When Y2PtGa (P4/mmm, tetragonal) is calculated with r2SCAN, the mean Bader charge (Y) is 1.65 e, the mean Bader charge (Pt) is -2.03 e and the mean Bader charge (Ga) is -1.26 e.
We ran r2SCAN on Ce3Cu3Sb4 (I-43d, cubic) and found that its mean Bader charge (Ce) is 1.50 e, its mean Bader charge (Cu) is -0.35 e and its mean Bader charge (Sb) is -0.86 e.
We ran r2SCAN on TmAuAl (Pnma) and found that its mean Bader charge (Tm) is 1.65 e, its mean Bader charge (Au) is -2.96 e and its mean Bader charge (Al) is 1.31 e.
We ran r2SCAN on La12Ru6In (Im-3, cubic) and found that its mean Bader charge (La) is 0.90 e, its mean Bader charge (Ru) is -1.47 e and its mean Bader charge (In) is -1.47 e.